Simulation summary

| compound | case | theory | remark | Hf 4f7/2 BE shift from the substrate signal [eV] |
|---|---|---|---|---|
| clean (001)-oriented monoclinic HfO2 surface | surface Hf atom (bonded to 4 O, and to C of the adsorbate; 0.8 Å below the adsorbate-free surface's top heavy atom) beside reacted AlMe3 (split into C2H6Al (on Hf and O) and CH3 (on Hf)), adsorption density 0.95 nm⁻² | PBEsol ΔSCF on r2SCAN+rVV10 geometries | its lab check passed, but had no case like this; the surface is metastable, as it has a lower form; other products may be lower; less sure for a transition metal in a compound | -0.29 |